DFT results

According to rev-vdW-DF2, the band of the Si-O stretch of OH bonded to Si (mixed with the motion of the slab's own bonds; 4 modes per cell) at the reacting site after the step O-H* + SiMe3(NEt2) → O-SiMe2(NEt2)* + CH4 on amorphous SiO₂ with 4.1 OH/nm² (computational cell 1.5 nm² in area) (remark: one small patch, and a learned potential made the glass; the product may have lower forms) has a d_avg of the bonds involved in the stretching mode of 1.628 Å.